Compound	Space group	System	Functional	Remark	Result
V3PdN	Pm-3m	-	HSE	-	cell volume per atom 11.8 Å³ per atom
CoMnO3	R-3	-	r²SCAN	-	ΔEf -1.75 eV per atom
BaAgAl	P4/nmm	-	SOGGA	-	N(E) within ~0.2 eV of EF 0.908 states/eV per atom
MgPb2HgTe4	Pm	-	HSE	-	calculated minimum direct band gap 1.130 eV
SnCSi6	P-42m	-	GGA-PBEsol	-	elastic stiffness coefficient c44 49.33 GPa; νH 0.297; empirically estimated Vickers hardness 6.812 GPa; longitudinal sound velocity vl (polycrystalline) 6.831 km s⁻¹; S-wave velocity of the polycrystalline material 3.670 km s⁻¹; Debye temperature from elastic constants 460.9 K
Mg2Rh3In	Cmmm	-	HSE	-	incompressibility 144 GPa
GaAl2N3	I4/mmm	-	GGA-PBEsol	doubtful	c-axis phonon thermal conductivity κph at T = 300 K 20.07 W/(m·K)
ZnSiSe3	R-3	-	rVV10	-	ΔEf -0.31 eV per atom
wurtzite ZnSe	P63mc	-3% (10-10) biaxial strain	r²SCAN	-	total energy per atom referenced to zero strain 15.61 meV/atom; mean biaxial stress (tension positive) -3.728 GPa
BSi2As	I-42d	-	GGA-PBEsol	-	shear modulus (VRH average) 83.81 GPa; isotropic Young's modulus in the Voigt–Reuss–Hill (VRH) scheme 201.1 GPa; elastic stiffness coefficient c11 197.8 GPa; elastic stiffness coefficient c12 68.11 GPa; elastic stiffness coefficient c13 69.99 GPa; elastic stiffness coefficient c33 191.7 GPa
Sc4Au4SnGe3	P-43m	-	PET-OMat-S (machine-learned potential)	-	shear modulus (VRH average) 36.02 GPa; isotropic Young's modulus in the Voigt–Reuss–Hill (VRH) scheme 95.44 GPa; highest phonon frequency at q = 0 for the cell used in the calculation 237.5 1/cm; ΔH_mix relative to ScAuSn (F-43m) and ScAuGe (F-43m) 9.379 meV/atom; νH 0.325; longitudinal sound velocity vl (polycrystalline) 4.046 km s⁻¹
Lu3BiO4Br4	I4mm	-	SevenNet-l3i5+D3(BJ) (machine-learned potential)	-	ΔEf -2.65 eV per atom
HfZrTi2P2	I4mm	-	PET-OMat-S (machine-learned potential)	-	ΔEf -1.15 eV per atom
BaPbI	R-3m	+3% uniaxial strain along [11-20], other dimensions held	rVV10	-	lowest q = 0 optical phonon frequency ν_opt (minus sign if imaginary) 35.10 1/cm
Ba2AgAuAsP	Cm	-	PET-OMat-S (machine-learned potential)	-	incompressibility 52 GPa
YSc2AlO6	R3	-	r²SCAN	-	ΔEf -3.57 eV per atom